Compound	System	Functional	Remark	Result
anatase (titanium dioxide)	Mn dopant on a Ti site (Mn_Ti), net spin 2 μB at charge +1 and 3 μB at charge 0	r²SCAN	the same atoms are lower as another defect; the spin is unsure; may be a broken-symmetry spin state; such barriers missed their lab check, and real ones can be far lower	classical capture barrier from the configuration-coordinate curves (electron capture at charge +1) 0.62 eV
clean W(110) surface	band of the W-C stretch of CH bonded to two C and W (mixed with the skeletal bend at CH bonded to two C and two W; skeletal bend at CH bonded to two C and W; the lower in wavenumber of 2 such; one mode per cell) at the reacting site after the step aniline → NHPh* + H* (aniline dissociates at a bond to H), 1.1 nm² cell	r2SCAN+rVV10	not checked against measurements; the product may have lower forms	infrared intensity (per cell, field normal to the surface) 0.1 km/mol
CoCp2 adsorbed on aminated monoclinic HfO2(001), with 3.8 bridging NH2 and 3.8 bridging OH per nm²	coverage 0.95 per nm², intact	r2SCAN+rVV10	the surface is metastable, as it has a lower form	net Bader charge on the adsorbate 0.00 e; vacuum level shift on adsorption -0.21 eV; magnitude of the adsorbate's Hirshfeld spin moment 0.97 μB
amorphous In-Zn-O with In:Zn = 2:1	O atom (neighbours In at 2.08 Å (which has 5 O), In at 2.23 Å (6 O), In at 2.24 Å (5 O), In at 2.28 Å (6 O)), defect-free, quenched sample 3, 1 eV broadening, energy scale calibrated to ZnO's measured peak	r2SCAN with half a core hole	not checked against measurements; a learned potential made the glass	peak cross-section of the O K-edge absorption (1st of 4 peaks) 1.38 Mb; peak cross-section of the O K-edge absorption (2nd of 4 peaks) 0.56 Mb; peak cross-section of the O K-edge absorption (3rd of 4 peaks) 0.96 Mb; peak cross-section of the O K-edge absorption (4th of 4 peaks) 0.51 Mb